Calculated properties

compound & system & method & remark & isotropic ¹³⁷Ba hyperfine coupling a [MHz] & anisotropic ¹³⁷Ba hyperfine parameter b (A∥ = a + 2b) [MHz] \\
\hline
baddeleyite-type HfO$_{2}$ & Ba$_\text{Hf}$–V$_\text{O}$ center, charge +1, spin 1/2, on the O site with 3 Hf at a mean 2.08 Å, about C1 symmetry, nucleus: Ba with 8 O at 2.40 to 3.35 Å, part of the defect, 2.42 Å from the atom with the most spin & PBEsol on HSE06 geometries & this charge is never the stable one; the isotropic part lacks core polarization & 69.0 & 44.6 \\